First-principles data

Crystal; Symmetry; Case; Functional; Remark; Result
FeNaO6Y2; R-3; -1.5% strain applied along the [0001] axis; HSE06; -; net magnetic moment μ 0.3 μB per atom
VCrI6; -; sheet; revPBE; -; net magnetic moment μ 0.6 μB per atom
Co8MoNbTa2; P3m1; -0.8% strain applied along the [0001] axis; PBE; -; "cell parameter a 4.771 Å; c-axis length 7.654 Å; theoretical density 11.25 g/cm³; average nearest-neighbor distance ⟨d_NN⟩ 2.478 Å; shortest Ta–X distance (X in the first shell) 2.703 Å; maximum first-shell bond length around tantalum 2.961 Å"
GePdPtSi; Pm; -; r2SCAN; -; "cell parameter a 6.114 Å; unit cell dimension b 3.604 Å; c-axis length 11.36 Å; theoretical density 10.68 g/cm³; average nearest-neighbor distance ⟨d_NN⟩ 2.447 Å; β (conventional cell) 90.02 °"
Rb3TaO8; I-42m; on the lattice of Cs3TaO8; HSE06@PBE; -; computed direct band gap 5.446 eV
Ga2S2Te; I41md; -; LDA; -; effective mass of electrons 0.36 m_0
AsGa3Sb2; Imm2; -; MACE-MPA-0 (machine-learned potential); -; volume per atom 28 A^3/atom
O2Sr3Te; P-3m1; -; GW (G₀W₀@LDA); -; computed direct band gap 0.982 eV
O6RuSr2Ti; P4/mmm; -; LDA; -; heat of formation -2.9 eV per atom
ordered Zr0.75Hf0.25O2; P-43m; -; PBEsol; -; "theoretical density 7.337 g/cm³; average nearest-neighbor distance ⟨d_NN⟩ 2.084 Å; cell parameter a 5.083 Å; ⟨d_NN⟩ (Hf site, 4-fold coordination) 2.012 Å"
BO4V; I-4; at a pressure of 6 GPa; HSE06; -; computed direct band gap 4.597 eV
carbon (C); -; 2D sheet, -1.6% in-plane biaxial strain; WC; doubtful; E_vac − E_F 4.1 eV